Simulation summary

Crystal & Symmetry & Case & Functional & Remark & Axial ⁹¹Zr hyperfine coupling b (A∥ = a + 2b) [MHz] \\
\hline
monoclinic zirconium oxide & P2_1/c, No. 14 & Ru replacing Zr, charge +2, spin 1, about C1 symmetry, nucleus: Zr with 7 O at 2.04 to 2.27 Å, 3.45 Å from the atom with the most spin & PBEsol on HSE06 geometries & hardly checked against measurements for such a metal; the ground state is unsure; the isotropic part lacks core polarization & -1.28 \\
hafnium zirconate & Pc, No. 7 & Rh replacing Hf, polar orthorhombic phase, Hf and Zr in alternate (001) planes, charge 0, spin 1/2, about C1 symmetry, nucleus: Zr with 7 O at 2.08 to 2.30 Å, 3.65 Å from the atom with the most spin & PBEsol on HSE06 geometries & hardly checked against measurements for such a metal; the isotropic part lacks core polarization & -1.83 \\